Computed values

## Zn<sub>0.8125</sub>Cd<sub>0.1875</sub>S<sub>0.75</sub>Se<sub>0.25</sub>/Zn<sub>0.6875</sub>Mg<sub>0.3125</sub>Se heterostructure grown on GaAs(001)
HSE06 with spin–orbit coupling results
electron barrier from the first layer into the second: 0.161 eV
hole barrier from the first layer into the second: -0.127 eV
calculated first layer's gap: 2.557 eV
calculated second layer's gap: 2.591 eV

## film of Ni<sub>3</sub>P(101) on TeO<sub>2</sub>(101)
r²SCAN+rVV10 with HSE06 band edges results
remark: this method failed a lab check: a barrier's change between two metals on one substrate
electron barrier: 2.13 eV
hole barrier: 1.99 eV

## amorphous Sc0.6Y0.4O1.5 on monolayer MoS2
r²SCAN results
remark: a learned potential made the glass; this method failed its lab check
insulator density: 4.289 g/cm³
insulator's optical permittivity: 4.027

## AgAlSe<sub>2</sub>(110)/InGaP<sub>2</sub>(100) [zincblende (110)] heterostructure, lattice match 2
r²SCAN+rVV10 results
remark: this method missed its lab check
valence offset (film less substrate): -0.45 eV
conduction offset (film less substrate): -0.06 eV

## Nb<sub>5</sub>Te<sub>4</sub>(110) deposited on TiO<sub>2</sub>(100) [P4<sub>2</sub>/mnm]
r²SCAN+rVV10 results
shortest distance across: 2.18 Å
interface dipole: -1.41 eV

## GaAs<sub>0.5625</sub>P<sub>0.4375</sub>/In<sub>0.75</sub>Al<sub>0.25</sub>P heterostructure grown on GaAs(001)
HSE06 with spin–orbit coupling results
electron barrier from the first layer into the second: -0.042 eV
hole barrier from the first layer into the second: 0.372 eV
calculated first layer's gap: 1.672 eV
calculated second layer's gap: 2.002 eV

## Li<sub>3</sub>Sb(110) deposited on ScPdSb(110)
r²SCAN+rVV10 results
work of separation: 1.95 J/m²
shortest distance across: 2.63 Å
interface dipole: -0.23 eV

## TaB<sub>2</sub>(10-12) deposited on ZnF<sub>2</sub>(100)
r²SCAN+rVV10 results
remark: this method failed a lab check: work of separation
work of separation: 1.59 J/m²

## P63mc ZnO(10-10) on Cmcm KCuO2(110)
r²SCAN+rVV10 results
work of separation: 0.91 J/m²
shortest distance across: 2.12 Å
interface dipole: 3.28 eV

## Zr<sub>2</sub>Ni(101) deposited on Te(10-10)
r²SCAN+rVV10 results
shortest distance across: 2.46 Å
interface dipole: -0.86 eV

## Fm-3m Ir(111) on R-3m Al4C3(0001)
r²SCAN+rVV10 results
remark: this method failed a lab check: work of separation
work of separation: 2.17 J/m²

## Pm-3m Cu3Au(100) on Fm-3m ScSb(100)
r²SCAN+rVV10 results
work of separation: 2.00 J/m²
shortest distance across: 2.52 Å
contact potential: 0.26 eV

## 1L-BiOI in contact with TaSe<sub>2</sub>
r²SCAN+rVV10 with HSE06 band edges results
remark: this method failed a lab check: a barrier's change between two contacts, against spectra
hole barrier: 1.32 eV

## Fd-3m Ge(110) on Pnma GdScO3(001)
r²SCAN+rVV10 with HSE06 band edges results
remark: 4f levels left out
valence offset (film less substrate): 3.36 eV
conduction offset (film less substrate): -2.26 eV

## TaN(10-10) [P-6m2] deposited on YF<sub>3</sub>(010)
r²SCAN+rVV10 results
remark: this method failed a lab check: work of separation
work of separation: 0.32 J/m²

## Zr5Si3 on Si(111), with segregated B
r²SCAN with HSE06 band edges results
remark: this method failed its lab check
electron barrier: 0.41 eV
hole barrier: 0.71 eV

## AlF<sub>3</sub>(01−12) (rhombohedral trifluoride structure)–Cu<sub>3</sub>Au(111) interface
r²SCAN+rVV10 results
remark: this method failed a lab check: a work of adhesion's change between two substrates
work of separation: 0.44 J/m²
work of adhesion (at most twice the metal's surface energy): 0.44 J/m²
contact angle: 137 degrees

## CoPt(001) deposited on cubic CdSe(100)
r²SCAN+rVV10 results
remark: this method failed a lab check: work of separation
work of separation: 2.13 J/m²

## BeSe(110)/CuAlS<sub>2</sub>(110) heterostructure
r²SCAN+rVV10 results
valence offset (film less substrate): -0.59 eV

## crystalline Ti<sub>3</sub>WC<sub>4</sub>/amorphous HfO<sub>2</sub>, with 4.5 O/nm² at the interface
r²SCAN with HSE06 band edges results
remark: a learned potential made the glass; doubtful
hole barrier: 4.285 eV

## P21 Te2O5(10-1) on P-3m1 BaMg2Bi2(0001)
r²SCAN+rVV10 with HSE06 band edges results
valence offset (film less substrate): -2.47 eV
conduction offset (film less substrate): 0.30 eV

## Ba<sub>2</sub>SnO<sub>4</sub>(001)/InAs(110) heterostructure
r²SCAN+rVV10 with HSE06 band edges results
valence offset (film less substrate): -2.17 eV
conduction offset (film less substrate): 1.96 eV

## ZrIr<sub>3</sub>(100) deposited on PbS(100)
r²SCAN+rVV10 results
remark: this method failed a lab check: work of separation
work of separation: 2.11 J/m²

## CrB(010) deposited on As<sub>2</sub>Se<sub>3</sub>(010)
r²SCAN+rVV10 results
shortest distance across: 2.18 Å
interface dipole: -0.61 eV

## Pm-3m AuZn(110) on Cmc21 Ge2ON2(110)
r²SCAN+rVV10 with HSE06 band edges results
remark: this method failed a lab check: a barrier's change between two metals on one substrate
electron barrier: 1.70 eV
hole barrier: 2.75 eV

## V on top of AlN(0001)
r²SCAN results
interface energy: 2.21 J/m²

## trigonal GeO<sub>2</sub>(10-10) deposited on Pt(111)
r²SCAN+rVV10 results
remark: this method missed its lab check
electronic permittivity of the film along the normal: 2.99

## amorphous Tb<sub>0.8</sub>Si<sub>0.2</sub>O<sub>0.97</sub>N<sub>0.42</sub>/1L-MoS<sub>2</sub>
dielectric-dependent PBE0 results
remark: a learned potential made the glass; this method failed its lab check; 4f levels left out
calculated insulator gap: 4.169 eV

## Mo<sub>2</sub>N(101) (anti-anatase structure)–In(101) interface
r²SCAN+rVV10 results
work of separation: 2.03 J/m²
work of adhesion (at most twice the metal's surface energy): 1.03 J/m²
contact angle: 0 degrees
spacing: 1.86 Å

## P-6m2 MoP(10-11) on C2/m Al2O3(100)
r²SCAN+rVV10 with HSE06 band edges results
remark: this method failed a lab check: a barrier's change between two metals on one substrate
electron barrier: 2.50 eV
hole barrier: 4.14 eV

## Ir(111) deposited on hexagonal CdS(10-10)
r²SCAN+rVV10 results
shortest distance across: 2.38 Å
interface dipole: 0.81 eV

## InAs/GaSb(001) interface
HSE06 results
valence band offset (InAs less GaSb): -0.42 eV
conduction band offset (InAs less GaSb): -0.87 eV